First-principles data

CCSD(T)//ωB97X-D3(BJ) gives the gas-phase dissociative electron attachment e⁻ + Se(OH)(OMe) → Se(OH) + OCH3⁻ (remark: not checked against measurements) a thermochemical threshold energy at 0 K of 0.96 eV.

rev-vdW-DF2 predicts that N2O adsorbed on the clean Pt(111) surface (adsorbed as the whole molecule, 0.94 per square nanometre) (remark: the same calculation in r2SCAN+rVV10 missed its lab check; at best metastable, as a reacted form is lower in r2SCAN+rVV10) has an adsorption energy (negative if bound) of -0.19 eV.

HSE06 band edges on the r²SCAN+rVV10 line-up predicts that a shorted capacitor of tetragonal (P4mm) PbTiO3 (001) between SrO-ended SrRuO3(001) electrodes (17 cation planes thick, ending in TiO2, cubic perovskite SrRuO3 strained to fit the film, abrupt single-domain model, with Sn in place of all the outermost cations at its top interface, polarized toward the top interface) (remark: this method missed its lab check; sensitive to spin; a band edge is near the Fermi level in r2SCAN+rVV10, so carriers may spill into the film) has an electron barrier (interface that the polarization points away from) of 1.78 eV, an electron barrier (interface that the polarization points toward) of 0.52 eV, a hole barrier (interface that the polarization points away from) of 1.02 eV and a hole barrier (interface that the polarization points toward) of 2.28 eV.

scalar-relativistic ωB97M-V predicts that an isolated neutral Ni–Kr atom pair (vs. Ecm, classical scattering on the repulsive part of V(r), lowest state found) (remark: not checked against measurements) has a momentum-transfer cross section (at 100 eV) of 3.69 Å², a momentum-transfer cross section (at 300 eV) of 2.35 Å², a momentum-transfer cross section (at 1000 eV) of 1.33 Å² and a momentum-transfer cross section (at 3000 eV) of 0.678 Å².

LAK on r²SCAN geometries gives an In atom (with a share of the trapped electrons; neighbours O at 2.06, 2.24 and 2.29 Å; H at 2.13 Å; nearest metal In at 2.75 Å; 1.7 Å from the defect) at an O vacancy holding one H (charge -1; as H on metal; the missing O was bonded to 3 In; nearest metals In at 1.7 Å, In at 2.1 Å, In at 2.3 Å, Ga at 3.0 Å and Zn at 3.1 Å) in amorphous In-Ga-Zn oxide (In:Ga:Zn = 4:2:3) (remark: such values missed their lab check, which had only other elements; a learned potential made the glass; it may ionize in a larger cell; metals trap two of the electrons, and in HSE06 such forms are almost never as stable as charge +1) a quadrupole coupling C_Q of ¹¹⁵In of -320 MHz and a field-gradient asymmetry η of 0.57.

r²SCAN+rVV10 gives the etch step (*N)SiF3 + HCl(g) → *NH + SiClF3(g) (HCl breaking the last Si-N back bond; once the site has reacted with 2 HF) on a-Si3N4 with 4.3 NH2/nm² and 4.3 NH/nm² (four-coordinate Si site, Si-F = 1.58/1.58/1.58 Å and Si-N = 1.67 Å in the initial state, 1.67 Å bond dissociates, 1.16 nm² periodic cell) (remark: one patch of a glass that a learned potential made; one site of one small amorphous model; the surface is metastable, as it has a lower form) a highest occupied level of the slab (before the step, relative to vacuum) of -5.13 eV and a lowest unoccupied level of the slab (before the step, relative to vacuum) of -1.17 eV.

HSE06-D3(BJ)//r²SCAN+rVV10 gives MoCl5 adsorbed on a full inhibitor layer of butanethiol (bound by BuSH + OH* → C4H9S* + H2O; 5.6 per nm²) on Cu2O(100) with a bridging OH density of 5.6 nm⁻², as a model of the native oxide on Cu (supercell area of 1.43 nm²) (remark: not checked against measurements; its electronic state is in doubt; the adsorbed precursor is ionized, so this holds only at about one per cell) a molecular adsorption energy (negative if bound) of -0.68 eV.

r2SCAN gives an In atom (bonded to 6 O; 3.36 Å from the defect) at interstitial H (charge -1; as H on metal; nearest metals In at 1.8 Å, In at 2.0 Å, In at 2.2 Å, In at 3.0 Å and In at 3.4 Å) in amorphous In2O3 (remark: not checked against measurements; a learned potential made the glass; usually not the lowest form at this charge; includes a lasting rearrangement of the glass; without the cell's charged background, about 0.2 eV higher per unit of positive charge; with the core hole its sign may differ) an initial-state In 1s binding-energy shift (relative to its element's mean in the defect-free film) of -0.14 eV and an initial-state In 1s binding-energy shift (relative to the same atom without the defect) of 0.07 eV.

transition-state theory on r²SCAN+rVV10 gives (cyclopentadienyl)trimethoxohafnium adsorbed on clean ruthenium (0001) surface (at a gas pressure of 10 Pa, in a 1.01 nm² simulation cell) a log10 of the equilibrium fractional coverage by the intact molecule, ignoring reactions (250 °C) of 0.0.

scalar-relativistic r²SCAN predicts that an isolated neutral F–V atom pair (lowest-energy state found, zero impact parameter, as a function of c.m. collision energy) (remark: not checked against measurements) has a distance of closest approach (at 300 eV) of 0.567 Å, a distance of closest approach (at 1000 eV) of 0.3832 Å and a distance of closest approach (at 3000 eV) of 0.2367 Å.

HSE06 gives a silicon dangling bond back-bonded to three silicon atoms near the interface of Si2N2O with Si(001) (1.0 Å into the Si from interface 2, total charge +1, reaction: Si-H + H in a bond of the channel → bare Si + H2) (remark: one path at one site in one model; the H2 is bound to the site; this method missed its lab check) an energy of the transition state relative to the neutral dangling bond alone, H2 in the gas and a hole at the valence edge of Si of 0.48 eV and an energy of the final state relative to the neutral dangling bond alone, H2 in the gas and a hole at the valence edge of Si of 0.18 eV.

HSE06 on r²SCAN+rVV10 geometries predicts that tetragonal P42/nmc Hf0.5Zr0.5O2 with Sc substituting 12.5% of the cation sites and charge-compensating vacancies on 3.12% of the O sites (epitaxially strained to the (111) plane of the polar phase at 0% biaxial strain, in its own lowest-energy orientation, single Hf14Zr14Sc4O62 SQS) (remark: not checked against measurements) has a calculated band gap (counting any defect levels) of 5.70 eV.

LAK on r²SCAN geometries gives an In atom (bonded to 5 O at 2.09 to 2.18 Å) (the lower in coupling of 2 such) in amorphous In-Ga-Zn oxide (In:Ga:Zn = 2:1:2) (defect-free, quenched sample 3) (remark: such values missed their lab check, which had only other elements; a learned potential made the glass) a quadrupole coupling C_Q of ¹¹⁵In of 170 MHz.

r²SCAN with semicore states gives an O atom (bonded to 3 Ga at 1.90 to 1.97 Å) in InGaZnO4 in a low-density amorphous state at 4.75 g/cm³ (pristine, quenched model 1) (remark: such values missed their lab check; a learned potential made the glass) a quadrupole coupling C_Q of ¹⁷O of 5.10 MHz.

a collision-limit estimate on CCSD(T)//PBE0-D3(BJ) predicts that the gas-phase reaction Se(NH2)2 → Se(NH2) + NH2 (remark: not checked against measurements) has a log10 of an upper bound on the high-pressure rate constant in s⁻¹ (200 °C) of -6.6, a log10 of an upper bound on the high-pressure rate constant in s⁻¹ (300 °C) of -2.2 and a log10 of an upper bound on the high-pressure rate constant in s⁻¹ (400 °C) of 0.9.

r2SCAN predicts that an O atom (bonded to 1 In, 1 Ga and 1 Zn at 1.81 to 2.13 Å) in amorphous In-Ga-Zn-O (In:Ga:Zn = 3:2:1) (pristine, quenched model 2) (remark: such values missed their lab check; a learned potential made the glass) has a quadrupole coupling C_Q of ¹⁷O of -5.20 MHz and a field-gradient asymmetry η of 0.81.

harmonic transition-state theory on r²SCAN+rVV10//rev-vdW-DF2 gives the Langmuir–Hinshelwood step Al(CH3)2* + MoO2Cl2* → Al(CH3)2Cl* + MoO2Cl* on Mo(110) (remark: the same calculation in rev-vdW-DF2 missed its lab check on barriers; only an estimate, as no saddle converged) a log10 of the forward rate constant in s⁻¹ (200 °C, per site at unit coverages) of 8.2, a log10 of the forward rate constant in s⁻¹ (300 °C, per site at unit coverages) of 8.9, a log10 of the forward rate constant in s⁻¹ (400 °C, per site at unit coverages) of 9.4 and a log10 of the backward rate constant in s⁻¹ (300 °C, per site at unit coverages) of 9.6.

rev-vdW-DF2//r²SCAN+rVV10 gives the reaction Cl(g) → Cl(surface) on Cl-adsorbed cubic TaN(100) (θ = 20.8 Cl/nm², initially adsorbate-free surface) (cell area 0.77 nm²) (remark: not checked against measurements; a rebuilt layer, which a real surface needn't reach; r2SCAN+rVV10's magnetism here may be an artefact; the slab may be too thin; the starting surface has a lower form) a mean reaction energy (from zero up to this coverage) of -3.52 eV.

RPBE//rev-vdW-DF2 predicts that Mo(NH)(OH)Cl2* → Mo(NH)Cl2* + OH* on the Mo/N-terminated β-Mo2N(001) surface (remark: the program warned about an electronic state) has an activation barrier from the adsorbed reactant of 1.12 eV.

RPBE on rescaled r²SCAN geometries gives a free-standing (100) nanofilm (thickness 0.63 nm) of W [Im-3m] (4 ML, T = 300 K, I ∥ [001]) (remark: not checked against measurements; functionals differ widely on its moments) a ballistic conductance per width of 8.87 G₀/nm, a ballistic conductance per cross-sectional area of 1.07 ×10¹⁵ S/m², a ratio to the bulk's ballistic conductance per area of 1.19 and a ratio to the bulk's conductivity (at the same constant relaxation time) of 0.543.

r2SCAN gives tetragonal P42/nmc HfO2 with Y substituting 6.25% of the cation sites and charge-compensating vacancies on 1.56% of the O sites (epitaxially strained to the (001) plane of the polar phase at -3% biaxial strain, in its own lowest-energy orientation, single Hf30Y2O63 SQS) (remark: the same calculation in r2SCAN+rVV10 missed its lab check) a mean static permittivity (at fixed strain) of 48.8, a static permittivity normal to the film (at fixed strain, with its fourfold axis along the film's normal) of 18.6, a lowest principal static permittivity (at fixed strain) of 18.6, a middle principal static permittivity (at fixed strain) of 59.5 and a highest principal static permittivity (at fixed strain) of 68.4.

r²SCAN with semicore states predicts that an O atom (bonded to 1 In, 1 Ga and 1 Zn at 1.87 to 2.18 Å) in amorphous In-Ga-Zn-O (In:Ga:Zn = 5:1:3) (pristine, quenched model 2) (remark: such values missed their lab check; a learned potential made the glass) has a quadrupole coupling C_Q of ¹⁷O of 3.65 MHz.

ωB97M(2)//PBE0-D3(BJ) predicts that the gas-phase reaction SiMe3(NHSiMe3) + NH3 → SiMe2(NH2)(NHSiMe3) + CH4 has a reaction enthalpy at 298 K of -67.3 kJ/mol.

r²SCAN + transition-state theory with a kT/h prefactor predicts that vacant O site near the boundary between non-crystalline Al2O3 and non-crystalline InGaZn4O7 (6.4 Å into the amorphous InGaZn4O7 from interface 1, total charge 0, reaction: the O vacancy + H2 → 2 H on its cations) (remark: one path at one site in one model; not checked against measurements) has a log10 of the zero-point-corrected forward rate per second (at 125 °C) of 2.4, a log10 of the zero-point-corrected forward rate per second (at 400 °C) of 6.9, a log10 of the zero-point-corrected reverse rate per second (at 125 °C) of -1.4 and a log10 of the zero-point-corrected reverse rate per second (at 400 °C) of 4.7.

PBE0-D3(BJ)//ωB97X-D3(BJ) predicts that the gas-phase ion-pair formation e⁻ + Pt(C2H4)(CO)2 → Pt(CO)2⁻ + C2H4⁺ + e⁻ (remark: not checked against measurements) has a thermochemical threshold energy at 0 K of 10.37 eV.

transition-state theory on HSE06-D3(BJ)//r²SCAN+rVV10 (no better than guessing on published processes) gives the initial uptake of (cyclopentadienyl)trimethoxohafnium with no inhibitor on wurtzite CoO(0001) with 5.7 bridging OH per nm² (a model of cobalt's native oxide) versus amorphous SiO2 with 4.1 OH per nm² (partial pressure of the precursor: 10 Pa) (remark: r2SCAN+rVV10 missed its lab check on sticking probabilities; first steps on ideal surfaces, not a film's selectivity; one patch of a glass that a learned potential made; the slab has a lower form; this approach missed its lab check on selectivity) a log10 of the uptake rate on oxidised Co over that on SiO2 (150 °C) of 0.0, a log10 of the uptake rate on oxidised Co over that on SiO2 (250 °C) of 0.0 and a log10 of the uptake rate on oxidised Co over that on SiO2 (350 °C) of 0.4.

PBEsol gives RP Ca2HfO4 ((001)-oriented film, -2% in-plane biaxial strain, Pbca phase, ideal RP cell axes, a ≤ b) (remark: the same calculation in r2SCAN+rVV10 missed its lab check; r2SCAN+rVV10 missed a lab check of how strain shifts anatase's soft mode) a soft-mode frequency along a of 84 cm-1, a soft-mode frequency along b of 84 cm-1, a soft-mode frequency along c of 192 cm-1, a soft-mode share of the ionic permittivity along a of 0.17, a soft-mode share of the ionic permittivity along b of 0.17 and a soft-mode share of the ionic permittivity along c of 0.40.

TASK gives a Si vacancy near the interface of pseudomorphic Si0.75Ge0.25 on Si(001) (0.7 Å on the Si side of interface 1, site bonded to 4 Si atoms) (remark: one site in one model; a nearby site is lower; a lower state of another sort isn't counted; the same calculation in HSE06 missed its lab check) a transition level above valence band of Si0.75Ge0.25 (0/-1) of 0.36 eV and a transition level above valence band of Si0.75Ge0.25 (-1/-2) of 0.34 eV.

HSE06-D3(BJ)//r²SCAN+rVV10 gives tetrakis(dimethylamido)hafnium adsorbed on amorphous HfO2 with 6.7 OH per nm² (1.19 nm² cell) (remark: not checked against measurements; includes a rearrangement of the surface; one patch of a glass that a learned potential made) a molecular adsorption energy (negative if bound) of -2.09 eV.

HSE06 + Boltzmann transport with a constant relaxation time gives Ba5 Ga5 Pb1 [P-6m2] (after r2SCAN structural relaxation) (remark: the same calculation in r2SCAN missed its lab check on Hall coefficients for a constant mean free path; may not be converged) an ordinary weak-field Hall coefficient at 295 K (negative if electron-like) (field along a) of 9.42 ×10⁻¹⁰ m³/C, an ordinary weak-field Hall coefficient at 295 K (negative if electron-like) (field along c) of -8.75 ×10⁻¹⁰ m³/C and an ordinary weak-field Hall coefficient at 295 K (negative if electron-like) (averaged over directions) of 3.37 ×10⁻¹⁰ m³/C.

scalar-relativistic Hartree-Fock predicts that an isolated neutral Li–Xe atom pair (vs. Ecm, classical scattering on the repulsive part of V(r), lowest state found) (remark: not checked against measurements) has a momentum-transfer cross section (at 100 eV) of 2.56 Å², a momentum-transfer cross section (at 300 eV) of 1.28 Å², a momentum-transfer cross section (at 1000 eV) of 0.525 Å² and a momentum-transfer cross section (at 3000 eV) of 0.206 Å².

DD-PBE0 gives the F_O defect in a-In-Ga-Zn-O with a cation ratio of In:Ga:Zn = 3:1:1 (avg. over sites) (remark: a learned potential made the glass; not checked against measurements; the sites that gave a value needn't be typical) a reaction energy of filling the O vacancy (negative if favourable) (from ½F2, charge 0 when empty and +1 when filled, Fermi level at the conduction band minimum) of -4.39 eV and a reaction energy of filling the O vacancy (negative if favourable) (from ½F2, charge +2 when empty and +1 when filled, Fermi level at the conduction band minimum) of -4.52 eV.